First-principles data

formula & system & functional & remark & d$_{TS}$(H–F) of the bond formed in the reaction [Å] & d$_{TS}$(Mo–H) of the bond formed in the reaction [Å] & interatomic H–H distance at the TS for a bond that breaks [Å] & d$_{TS}$(Mo–F) of the bond cleaved in the reaction [Å] & lower bound on the imaginary frequency of the transition state [cm⁻¹] & ZPE correction to E$_{TS}$ (reference: separated reactants) [eV] \\
\hline
β-Si3N4(0001) with 6.0 OH and 6.0 NH per nm², carrying the product of O-H* + MoOF4 → O-MoOF3* + HF & reaction MoOF3* + H2 → MoHOF2* + HF, 1.50 nm² cell & r2SCAN+rVV10 & the precursor's own reaction is doubtful; the slab has a lower form & 1.19 & 1.91 & 0.99 & 2.36 & 684 & 0.12 \\